[optB88-vdW//rev-vdW-DF2] Langmuir–Hinshelwood step Si2H6* + F* → SiH3SiH2* + HF* on the (110) surface of Mo precovered with 7.1 F per nm², 1.12 nm² cell (remark: the same calculation in rev-vdW-DF2 missed its lab check on clean surfaces' barriers; the layer rearranges into a higher form than its reference, and a lower one may exist; an adsorbed state may be short-lived; an adsorbate has partly split): Ea of the reverse step, with the products adsorbed apart as the reference = 1.55 eV
[RPBE//rev-vdW-DF2] Si3H8* dissociation to SiH3SiH2SiH2* + H* over Cl-precovered (10.3 nm⁻²), Si-terminated C54-TiSi2(111), 1.36 nm² cell (remark: the surface itself rearranges; the layer rearranges into a lower form than its reference; an adsorbed state may be short-lived; the layer has a lower arrangement that the search missed; counts from the reactant's rearranged layer; the top may be too high, as its layer is in a higher form than the reactant's; may include a further rebuilding of the surface): Ea of the reverse step, with the products adsorbed apart as the reference = 1.84 eV
[RPBE//rev-vdW-DF2] reaction Rh(acac)3* → Rh(CH3C(O)CHC(CH2)O)(acac)2* + H* on Rh(111) precovered with 23.5 B per nm², 1.57 nm² cell, acac: acetylacetonate (remark: the surface itself rearranges; the layer rearranges into a higher form than its reference, and a lower one may exist; the layer has a lower arrangement that the search missed; the search may have missed a lower arrangement of the layer): Ea of the reverse step, with the products adsorbed apart as the reference = 2.85 eV
[r2SCAN+rVV10//rev-vdW-DF2] the reaction Si2H6* → SiH3SiH2* + H* on Ru(0001) precovered with 11.8 Si per nm², 1.02 nm² cell (remark: the same calculation in rev-vdW-DF2 missed its lab check on clean surfaces' barriers; the surface itself rearranges; the layer rearranges into a lower form than its reference; the layer has a lower arrangement that the search missed): Ea of the reverse step, with the products adsorbed apart as the reference = 1.94 eV
[rev-vdW-DF2] the reaction SiCH3* + H* → CH4* + Si* on Si-terminated tetragonal MoSi2(112) precovered with 14.5 O per nm², 1.24 nm² cell (remark: this method missed its lab check on clean surfaces' barriers; the surface itself rearranges; the layer rearranges into a higher form than its reference, and a lower one may exist; the layer has a lower arrangement that the search missed; may include a further rebuilding of the surface; the products may have a lower form, or attract): Ea of the reverse step, with the products adsorbed apart as the reference = 0.75 eV